Formula & Space group & Case & Functional & Remark & Result \\
\hline
hydroxylated monoclinic HfO2(-111), with 2.3 terminal OH and 2.3 bridging OH per nm², then modified (OH replaced by Br: 3.1 per nm²) & - & recoil ejection of HfBr from the surface, kick along the outward normal to the group HfBr as a whole with ligands that it shared with its neighbours, which has 5 Hf-O, 1 Hf-Br and 1 Br-Hf bonds to the surface and whose Hf lies 2.05 Å below the highest atom, 1.31 nm² cell at 0 K, one trajectory after a recoil of 23.82 eV & r²SCAN molecular dynamics & - & gain in potential energy (at 127.3 fs) 14.73 eV; gain in potential energy (at 182.8 fs) 14.48 eV; gain in potential energy (at 238.3 fs) 15.39 eV; gain in potential energy (at 284.8 fs) 14.90 eV \\
corundum-type Ga$_{2}$O$_{3}$ & - & W at the Ga position (WGa), defect charge +3, conc. 1E20 cm-3, w/o free-carrier scattering, directional avg. & PBEsol (partly with r²SCAN force constants) + T-matrix and Boltzmann transport & the same calculation in r2SCAN missed its lab check on dopants that give free carriers; the defect's scattering is probably a little low & lattice thermal conductivity at 300 K (with only the defect's force-constant change) 12.6 W/(m K) \\
MgCl$_{2}$(10$\bar{1}$4) surface & - & ligand transfer Cl* + CH3COOH → CH3COO* + HCl, which hands CH3COO to a top Mg atom (originally bonded to 5 Cl), cell area 1.56 nm² & RPBE//r²SCAN+rVV10 & r2SCAN+rVV10 missed its lab check on barriers & activation barrier (from the adsorbed state) 0.94 eV; transition-state energy (relative to the separated reactants) 0.36 eV; reverse barrier (from the adsorbed products) 0.05 eV; overall barrier (largest rise from any state to a later one, desorption included) 0.94 eV \\
a rearranged form of bare monoclinic ZrO2(001), after adsorbing 5.6 HF per nm² & - & 1.07 nm² cell & r²SCAN+rVV10 & a rebuilt layer, which a real surface needn't reach & highest occupied level of the slab's upper half (relative to vacuum) -7.51 eV; lowest unoccupied level of the slab's upper half (relative to vacuum) -2.85 eV \\
amorphous InGaZnO$_{4}$ quenched at 270 K/ps & - & O atom (neighbours Ga at 1.90 Å (which has 4 O), Ga at 1.91 Å (4 O), Zn at 2.11 Å (5 O), In at 2.27 Å (5 O)), melt-quench model no. 7, without defects, 1 eV smearing, energy calibration from the experimental ZnO peak position & LAK with a full core hole on r²SCAN geometries & such values missed their lab check; a learned potential made the glass & onset of the O K-edge absorption (where the cross-section reaches 0.25 Mb) 532.41 eV; centroid of the O K-edge absorption (over 528 to 548 eV) 538.59 eV; peak energy of the O K-edge absorption (1st of 3 peaks) 535.2 eV; peak energy of the O K-edge absorption (2nd of 3 peaks) 536.8 eV; peak energy of the O K-edge absorption (3rd of 3 peaks) 538.5 eV \\
amorphous In-Ga mixed oxide with a molar In-to-Ga ratio of 1:5 & - & O atom (bonded to 1 In and 2 Ga; 2.75 Å from the defect) at an O vacancy (charge +2; the missing O was bonded to 1 In and 2 Ga; nearest metals Ga at 1.9 Å, In at 2.2 Å, Ga at 2.3 Å, Ga at 3.2 Å and Ga at 3.3 Å) & r2SCAN & not checked against measurements; a learned potential made the glass; without the cell's charged background, about 0.2 eV higher per unit of positive charge; with the core hole its sign may differ & initial-state O 1s binding-energy shift (relative to its element's mean in the defect-free film) 0.56 eV; initial-state O 1s binding-energy shift (relative to the same atom without the defect) 0.01 eV \\
reaction HF + Si(OH)$_{3}$(SiF$_{3}$) → SiF$_{4}$ + SiH(OH)$_{3}$ in aqueous solution & - & un-ionized molecules at 1 M in pure water, without explicit solvation & ωB97M-V/SMD//B3LYP-D4 & checked against only a few measurements; the continuum hydrates HF too weakly & Gibbs energy of reaction at 25 °C -147.0 kJ/mol; electronic energy of reaction -138.2 kJ/mol \\
amorphous Ga-Zn oxide (Ga:Zn = 1:1) & - & O atom (bonded to 2 Ga and 1 Zn; 3.60 Å from the defect) at an O vacancy with one H 3.9 Å away (charge -1; as H on metal; the missing O was bonded to 3 Ga; the metals nearest to the vacant site are Ga at 1.3 Å, Ga at 1.5 Å, Zn at 1.8 Å, Zn at 3.2 Å and Zn at 3.3 Å) & r2SCAN & such values missed their lab check; a learned potential made the glass; metals trap two of the electrons & quadrupole coupling C_Q of ¹⁷O 5.50 MHz; field-gradient asymmetry η 0.70 \\
RuTi & Pm-3m & N migration by the interstitial mechanism, at the highest saddle for diffusion in three dimensions, N next to 2 Ti and 4 Ru & r2SCAN & rough, from a coarse k-mesh & relaxation volume 9.8 Å³ \\
alpha-Al$_2$O$_3$ & R$\bar{3}$c & substitutional bismuth on the aluminum site, charge +2, no free-carrier scattering, 1e20 defects/cm³, 300 K, relaxation-time approximation & HSE06 (partly with r²SCAN force constants) + T-matrix and Boltzmann transport & the same calculation in r2SCAN missed its lab check on dopants that give free carriers; the defect's scattering is probably a little low; may not be converged in the phonon mesh & phonon frequency (below which 50% of the heat is carried) 5.4 THz; phonon mean free path (below which 50% of the heat is carried) 25 nm \\
clean (001)-oriented C54 TiSi$_{2}$ surface & - & O atom (bonded to C, and to Si and Ti of the surface; one of 2 alike) of intact adsorbed Mo(CO)6, areal coverage of 0.64 per square nanometer & r²SCAN ΔSCF on r²SCAN+rVV10 geometries & its lab check passed, but had no case like this; the thin slab distorts; the surface is metastable, as it has a lower form; at best metastable, as a reacted form is lower & core-level O 1s binding energy (from the Fermi level, calibrated to one measured line) 531.69 eV \\
amorphous In-Ga oxide (In:Ga = 3:1) & - & O atom (bonded to 2 In and 1 Ga; 2.94 Å from the defect) at an O vacancy holding one H (charge +1; as H on metal; the missing O was bonded to 3 In and 1 Ga; nearest metals In at 2.1 Å, In at 2.1 Å, Ga at 2.4 Å, In at 2.6 Å and In at 3.6 Å) & r2SCAN & such values missed their lab check; a learned potential made the glass & quadrupole coupling C_Q of ¹⁷O 4.54 MHz; field-gradient asymmetry η 0.37 \\
amorphous In-Ga mixed oxide with a molar In-to-Ga ratio of 2:1 & - & In atom (bonded to 6 O; 3.40 Å from the defect) at interstitial H (charge +1; as a hydroxyl; nearest metals In at 2.5 Å, Ga at 2.6 Å, In at 2.6 Å, Ga at 2.8 Å and In at 2.8 Å) & LAK on r²SCAN geometries & such values missed their lab check, which had only other elements; a learned potential made the glass & quadrupole coupling C_Q of ¹¹⁵In -196 MHz \\
reaction AlH3(N(CH3)3)* → AlH3* + N(CH3)3* on Rh(111) precovered with 1.9 acac per nm² & - & 1.57 nm² cell, acac: acetylacetonate & r²SCAN+rVV10//rev-vdW-DF2 & the same calculation in rev-vdW-DF2 missed its lab check on clean surfaces' barriers; it may split as it lands; the barrier may be too high, as the path starts above the reactants' lowest state; only an estimate, as no saddle converged; the slab's lower magnetic state isn't used & activation barrier from the adsorbed reactant 2.35 eV \\
cubic Y$_{2}$O$_{3}$ & - & Sc at the Y position (ScY), charge +1, spin 1/2, on the Y site with 6 O at a mean 2.28 Å, about C1 symmetry, nucleus: Y with 6 O at 2.16 to 2.64 Å, 2.64 Å from the atom with the most spin & PBEsol on HSE06 geometries & the isotropic part lacks core polarization & isotropic ⁸⁹Y hyperfine coupling a 5.68 MHz; axial ⁸⁹Y hyperfine coupling b (A∥ = a + 2b) -0.94 MHz \\
oxygen vacancy with 2 incorporated hydrogen atoms near the interface of monoclinic HfO$_{2}$(001) on amorphous SiO$_{2}$ & - & d$_{int}$ = 2.0 Å (in a-SiO$_{2}$, from interface #1) & HISS & one site in one model; the passivant doesn't stay bonded at the defect; the same calculation in HSE06 missed its lab check & transition level above valence band of monoclinic HfO2 (+4/+2) 3.01 eV \\
WSe$_{2}$ & - & lattice W atom given an initial recoil energy, 2H, PKA with 6 Se neighbours, 150 atoms, T = 0 K, r2SCAN+rVV10 lattice, direction [-1 0.5 0.5 0.29], 24° from the closest bond vector, passing 1.0 Å from the Se atom 2.3 Å ahead, one run with E$_{PKA}$ = 35.7 eV & RPBE on r²SCAN geometries & not checked against measurements & potential energy over the perfect crystal's (at the trajectory's highest frame) 26.18 eV \\
gaseous AlCl2(NMe2) & - & name: dichloro(dimethylamido)aluminium & G0W0@ωB97X-D3(BJ)//ωB97X-D3(BJ) & not checked against measurements & binding energy of occupied level 14 (counted from the highest, with levels of like energy grouped) 20.7 eV; binding energy of occupied level 15 (counted from the highest, with levels of like energy grouped) 23.2 eV; binding energy of occupied level 16 (counted from the highest, with levels of like energy grouped) 25.1 eV; binding energy of occupied level 17 (counted from the highest, with levels of like energy grouped) 27.9 eV \\
Ir substituting for one Ni atom at a depth of 3.3 Å in Ni/Si-terminated NiSi(010) & - & axes chosen so that b < a < c & r²SCAN+rVV10 on rescaled rev-vdW-DF2 geometries & the same calculation in rev-vdW-DF2 missed its lab check on pure metals & substitution energy (Ir taken from solid Ir, Ni returned to ferromagnetic solid Ni) -0.43 eV; segregation energy (from the like site 5.0 Å deep, negative if this site is favored) -0.01 eV \\
gaseous IrS3 & - & name: iridium trisulfide & G0W0@ωB97X-D3(BJ)//ωB97X-D3(BJ) & not checked against measurements; spin-contaminated & binding energy of occupied level 1 (counted from the highest, with levels of like energy grouped) 8.7 eV; binding energy of occupied level 2 (counted from the highest, with levels of like energy grouped) 9.5 eV; binding energy of occupied level 3 (counted from the highest, with levels of like energy grouped) 9.7 eV; binding energy of occupied level 4 (counted from the highest, with levels of like energy grouped) 10.1 eV; binding energy of occupied level 5 (counted from the highest, with levels of like energy grouped) 10.2 eV; binding energy of occupied level 6 (counted from the highest, with levels of like energy grouped) 10.9 eV \\
wurtzite BeO & P6$_{3}$mc & F–vacancy complex (FO–VBe), energetically preferred configuration in each charge state & DD-r²SCAN & not checked against measurements & relaxation volume (charge -1, Fermi level at the valence band top) 3.3 Å³; relaxation volume (charge -1, Fermi level at the conduction band bottom) -4.8 Å³; slope of the formation energy with tensile biaxial strain in the (001) plane (charge -1, Fermi level at the valence band top) -142 meV/%; slope of the formation energy with tensile strain under uniaxial stress along [100] (charge -1, Fermi level at the valence band top, minimum over orientations) -58 meV/%; slope of the formation energy with tensile strain under uniaxial stress along [100] (charge -1, Fermi level at the valence band top, maximum over orientations) -51 meV/% \\
gaseous W(CH3)3(OH)3 & - & - & ωB97X-D3(BJ) & - & dipole moment 1.18 D \\
C & Fd$\bar{3}$m & substitutional Ir (IrC), 1×10²⁰ cm⁻³ of defects in the -1 charge state, neglecting phonon-carrier scattering & r²SCAN + T-matrix and Boltzmann transport & this method missed its lab check on dopants that give free carriers & lattice thermal conductivity at 200 K 384 W/(m K); lattice thermal conductivity at 400 K 352 W/(m K); lattice thermal conductivity at 600 K 342 W/(m K) \\
α-cristobalite SiO$_{2}$(101) slab with single (Q3) silanols at a coverage of 4.9 nm⁻² & - & Sb atom (in C6H18SbSi2Sn; bonded to 2 Si and Sn) of the adsorbed product of the step O-SnCl* + Sb(SiMe3)3 → O-Sn(Sb(SiMe3)2)* + SiMe3Cl (earlier: SnCl2 binds at O-H and loses Cl as HCl), areal coverage of 0.61 per square nanometer & r²SCAN on r²SCAN+rVV10 geometries & the product may have lower forms & Bader charge of Sb (ground state) -0.42 e; Bader charge of Sb (with the core hole, counting its charge) -0.65 e; adsorbate's gain of Bader electrons with the core hole (which overstates the charge transfer) 0.14 \\